DFT results

[r2SCAN] hexagonal BiTi4N2S (space group P-6m2): maximum ρλ over the transport axes = 21.9 ×10⁻¹⁶ Ω m²
[r2SCAN] monoclinic Sc5Ru (space group C2/m): maximum ρλ over the transport axes = 36.1 ×10⁻¹⁶ Ω m²
[r2SCAN] orthorhombic Fe3Cu (space group Cmmm): maximum ρλ over the transport axes = 14.9 ×10⁻¹⁶ Ω m², charge-current spin polarization P_j = 66 %
[r2SCAN] Zr6PtAl2 (space group P-62m): maximum ρλ over the transport axes = 26.1 ×10⁻¹⁶ Ω m²